DFT results

DD-RSH-CAM predicts that a substitutional nickel impurity at the silicon site in 4H-SiC (P6_3mc, hexagonal) (on the 2b site with 4 C neighbours at a mean 1.89 Å) has a distance between Ni and its nearest neighbor C in the -2 charge state of 2.04 angstrom and a nickel displacement from the lattice site in the -2 charge state of 0.05 angstrom.